r2SCAN on r2SCAN+rVV10 geometries run on bare monoclinic-phase HfO₂ (1̄11) substrate, Mg atom (bonded to 3 C, and to 3 O of the surface) of intact adsorbed MgCp2, adsorbate coverage of 0.76 per nm² (remark: partly dissociated, with a bond stretched by over 18%) finished: ground-state Bader charge of Mg = 1.65 e, net Bader charge of the core-ionized magnesium atom, core-hole charge included = 2.11 e, increase in the adsorbate's Bader electron population with the core hole (an overestimate of the charge transfer) = 0.24